DFT results

Calculations on trirutile ZnTa$_{2}$O$_{6}$ with MACE-MPA-0 (machine-learned potential) (remark: without LO-TO splitting) yield an ω$_{max}$(Γ) of 854 cm^-1. Calculations on Hf$_{4}$Zr$_{2}$CP$_{5}$ in #8 with MACE-MPA-0 (machine-learned potential) yield a heat of formation of -1.22 eV atom⁻¹.